Calculated properties

Formula  Symmetry  Case  Functional  Remark  Result
EtSH adsorbed on AlN(0001), with OH on three in four of the top Al atoms and H2O on the rest  -  undissociated, 1.00 molecules/nm²  HSE06-D3//r2SCAN+rVV10  not checked against measurements; the slab has an unscreened polarization field; the surface is metastable, as it has a lower form  adsorbate binding energy Eb (more negative = stronger binding) -0.50 eV
dimerized Si0.5Ge0.5(100)-(2×1) with all dimer atoms singly capped by hydrogen  -  etch step (*Ge)2(*SiH)Ge• + CF4(g) → (*Ge)2(*SiH)GeF + CF3(g) (the dangling bond taking F from CF4), simulation cell of 1.22 nm²  r2SCAN+rVV10  one random arrangement of the alloy  Ge-F distance at the transition state (a bond that the reaction forms) 2.06 Å; fluorine–carbon separation in the transition state for the bond that breaks 1.78 Å; lower limit of the transition-state imaginary vibrational frequency 579 1/cm
gaseous SnCl3(SMe)  -  name: trichloro(methanethiolato)tin  binary-encounter-Bethe (BEB) theory on G0W0 levels//ωB97X-D3(BJ)  not checked against measurements  ⟨σ_ion v⟩ for Maxwellian electrons at kT_e = 2 eV 4.2e-16 m³/s; ⟨σ_ion v⟩ for Maxwellian electrons at kT_e = 3 eV 3.9e-15 m³/s; ⟨σ_ion v⟩ for Maxwellian electrons at kT_e = 5 eV 2.8e-14 m³/s; ⟨σ_ion v⟩ for Maxwellian electrons at kT_e = 10 eV 1.5e-13 m³/s
rearranged form of bare monoclinic HfO2(001), then modified (added HCl: 0.9 per nm²)  -  recoil ejection of Hf from the surface, kick along the outward normal to the Hf atom, which has 5 Hf-O and 1 Hf-Cl bonds to the surface and lies 1.97 Å below the highest atom, 1.06 nm² cell at 0 K, one trajectory after a recoil of 17.58 eV, the departing fragment being the kicked atoms with any ligands that hung on them, less any that have broken away  r2SCAN molecular dynamics  may be off, as the trajectory didn't conserve energy well  m_sph of the departing fragment at t = 11.8 fs 0.00 Bohr magnetons; m_sph of the departing fragment at t = 25.3 fs 0.00 Bohr magnetons; m_sph of the departing fragment at t = 38.8 fs 0.00 Bohr magnetons; m_sph of the departing fragment at t = 53.8 fs 0.00 Bohr magnetons; m_sph of the departing fragment at t = 68.8 fs 0.00 Bohr magnetons; m_sph of the departing fragment at t = 88.3 fs 0.00 Bohr magnetons
clean (1-102) face of α-phase Al2O3  -  etch step *Al + *OH + HF(g) → *Al-F + H2O(g) (HF turning OH into H2O; once the site has reacted with 1 HF), simulation cell of 1.22 nm²  transition-state theory on r2SCAN+rVV10  not checked against measurements; a lower path may exist; the products lie above the transition state  log₁₀[k(25 °C)/s⁻¹] for reaction from the adsorbed complex -4.9; log₁₀[k(250 °C)/s⁻¹] for reaction from the adsorbed complex 3.0; log₁₀[k(600 °C)/s⁻¹] for reaction from the adsorbed complex 7.2
ZnGaInO4  P2/m  vacancy–tungsten complex (V_{In}–W_{In}), Ga and Zn ordered in rows, charge -1, spin 1/2, on the In site with 6 O at a mean 2.19 Å and the In site with 6 O at a mean 2.19 Å, about C1 symmetry, nucleus: W with 6 O at 1.81 to 2.16 Å, part of the defect and with the most spin  HSE06  sensitive to the k-mesh  local spin population from Voronoi analysis 0.766 electrons; s-orbital spin population in the atom's PAW sphere 0.056 electrons; l = 1 component of the spin population in the atom's PAW sphere 0.002 electrons; d-projected spin magnetization within the atom's PAW sphere 0.745 electrons; f-orbital spin population in the atom's PAW sphere 0.001 electrons
TS2 for OH⁻-mediated Si–O bond cleavage of Si(CH3)(OH)2–OSiH3 in water, a cluster model of a low-k organosilicate  -  4 further explicit waters, etchant at 1 mol/L, associative path; at this point: Si-O breaks  ωB97M-V/SMD//B3LYP-D4  -  Wiberg bond order between the central Si and the leaving O 0.22; IAO-derived charge of the silicon center 1.79 e; IAO charge q(O) of the leaving atom -1.06 e
CdTe  -  substitutional fluorine on the tellurium site, ground-state configuration in each charge state  HSE06  not checked against measurements  (+1/-1) charge transition level above the VBM at -1.5% hydrostatic volume change 1.396 eV; defect level (+1/-1) above Ev with -2% biaxial strain in the (001) plane, in the energetically preferred orientation 1.304 eV; thermodynamic transition level (+1/-1) relative to the valence band maximum, uniaxial stress along [110] giving -1% strain, energetically preferred orientation 1.414 eV; thermodynamic transition level (+1/-1) relative to the valence band maximum, uniaxial stress along [110] giving +1% strain, energetically preferred orientation 1.465 eV
Ga vacancy (V_Ga) near the heterojunction of pseudomorphic Al0.25Ga0.75N with GaN(0001)  -  depth 1.0 Å in GaN, interface 1 = Ga-polar (0001) GaN meeting Al0.25Ga0.75N, 4 N nearest neighbours  r2SCAN  one site in one model; the same calculation in HSE06 missed its lab check  effective correlation energy U (negative for negative-U behavior), charge state -1 0.39 eV; effective correlation energy U (negative for negative-U behavior), charge state -2 0.41 eV
4H-SiC  P6_3mc  oxygen–titanium complex (O_{i}–Ti_{Si}), 4H polytype, charge 0, on the C site with 4 Si at 1.88 to 1.90 Å and the Si site with 4 C at 1.88 to 1.89 Å, atom: Ti with 1 O at 1.91 Å and 4 C at 2.01 to 2.04 Å, part of the defect  PBEsol ΔSCF on r2SCAN geometries  such values missed their lab check, which had only other elements  Ti 2p XPS chemical shift vs. Ti on the Si site (q = 0) -0.16 eV
HfB2  P6/mmm  cobalt diffusing by the vacancy mechanism, substituting for Hf, as a complex with a vacant Hf site  optB86b-vdW on r2SCAN geometries  not checked against measurements; an upper bound; activation energies built on it missed their lab check  Em in the (001) plane 4.55 eV; highest saddle-point energy for solute jumps, relative to the most stable solute–vacancy pair 1.42 eV
non-crystalline In–Ga–Zn oxide with [In]:[Ga]:[Zn] = 3:2:1  -  H atom (neighbours In at 1.91 Å (which has 5 O), In at 2.01 Å (5 O), In at 2.43 Å (6 O); nearest O at 2.50 and 2.55 Å; H at 2.17 Å) at an O vacancy holding two H (charge 0; as two H on metals; the missing O was bonded to 2 In and 1 Ga; nearest metals Ga at 2.0 Å, In at 2.0 Å, In at 2.2 Å, Ga at 3.2 Å and Ga at 3.4 Å)  r2SCAN  such values missed their lab check, which had only other elements; a learned potential made the glass  C_Q (e²qQ/h) of ²H 0.047 MHz; quadrupole asymmetry parameter η 0.27